Computed values

Q: What does DFT-r2SCAN give for Cu substituting for Ti at the Σ13 (510)[001] symmetric tilt grain boundary in rock-salt TiN (one solute atom per 0.91 nm²) (remark: not checked against measurements; the solute relaxes over 1 Å off that site)?
A: The segregation energy at the most stable site, relative to a substitutional site in bulk TiN (negative = favorable segregation) is -0.78 eV.